{"compound": "O vacancy with added H near the amorphous Al₂O₃/amorphous InGa₃Zn₂O₈ interface", "system": "2.6 Å deep in a-InGa₃Zn₂O₈, measured from interface 1", "method": "hybrid DFT (HSE06)", "remark": "one site in one model; a metastable level; the passivant doesn't stay bonded at the defect; this method missed its lab check", "(+2/+1) charge transition level above the VBM of amorphous InGa₃Zn₂O₈ [eV]": 1.75}
{"compound": "O vacancy with added N near the amorphous HfO₂/amorphous InGa₃Zn₂O₈ interface", "system": "0.2 Å deep in a-HfO₂, measured from interface 1", "method": "HISS", "remark": "one site in one model; the glass itself may hold the carrier; includes a wider rearrangement of the stack; the same calculation in HSE06 missed its lab check", "(+3/+2) charge transition level above the VBM of amorphous InGa₃Zn₂O₈ [eV]": 3.48, "(+2/-1) charge transition level above the VBM of amorphous InGa₃Zn₂O₈ [eV]": 3.41}